Simulation summary

formula & symmetry & functional & result \\
\hline
orthorhombic AlZn₅Sr₂ & Cmcm & r2SCAN meta-GGA & Im ε_inter at ħω = 0.5 eV 112; Im ε_inter at ħω = 0.75 eV 64; Im ε_inter at ħω = 1 eV 45; Im ε_inter at ħω = 1.25 eV 25; Im ε_inter at ħω = 1.5 eV 18; Im ε_inter at ħω = 2 eV 16 \\
C28H30MnN4O8 & P-1 & r²SCAN+rVV10 & density of states effective mass for electrons 4.0 m0; NC (300 K) 2e+20 cm^-3; energy offset of the next same-spin conduction band 0.15 eV; ΔE from CBM to opposite-spin CBM 0.03 eV; hole DOS mass mdh 12 m0; valence band effective density of states Nv at 300 K 1e+21 cm^-3 \\